PtSi in No. 221 by PBEsol => crystal density 13.12 g/cm³, mean NN distance 2.638 Å, unit-cell parameter a 3.046 Å, minimum distance from Pt to any other atom 2.638 Å [experimental value: PtSi (MnP type, Pnma): density 12.394 g/cm³ (X-ray density)]
ScB7N8 in Amm2 by rev-vdW-DF2 => crystal density 2.655 g/cm³, mean NN distance 1.482 Å, unit-cell parameter a 2.578 Å, b-axis lattice constant 12.02 Å, unit cell dimension c 9.391 Å, avg. NN distance at the Sc site (3 neighbors) 1.882 Å
B3GaN2Sb2 in No. 156 by rev-vdW-DF2 => crystal density 6.114 g/cm³, mean NN distance 1.962 Å, unit-cell parameter a 3.019 Å, unit cell dimension c 12.86 Å, avg. NN distance at the Sb site (3 neighbors) 2.903 Å
CSi6Sn in No. 111 by PBE => crystal density 3.270 g/cm³, mean NN distance 2.175 Å, unit-cell parameter a 5.378 Å, unit cell dimension c 5.255 Å, avg. NN distance at the C site (4 neighbors) 2.027 Å
Cd5Se4Te in I-4m2 by PBEsol => crystal density 5.685 g/cm³, mean NN distance 2.659 Å, unit-cell parameter a 4.373 Å, unit cell dimension c 30.71 Å, avg. NN distance at the Cd site (4 neighbors) 2.673 Å
OSb2Si2 in No. 139 by PBE => crystal density 3.830 g/cm³, mean NN distance 2.081 Å, unit-cell parameter a 5.139 Å, unit cell dimension c 10.37 Å, avg. NN distance at the Sb site (4 neighbors) 2.739 Å
FLi2 in No. 164 by PBEsol => crystal density 1.543 g/cm³, mean NN distance 2.017 Å, unit-cell parameter a 2.853 Å, unit cell dimension c 5.020 Å, avg. NN distance at the Li site (3 neighbors) 2.017 Å
Li2O in No. 224 by LDA => crystal density 1.466 g/cm³, mean NN distance 1.765 Å, unit-cell parameter a 4.075 Å, avg. NN distance at the Li site (2 neighbors) 1.765 Å [experimental value: Li2O (Fm-3m): density 2.01 g/cm³ (288 to 293 K)]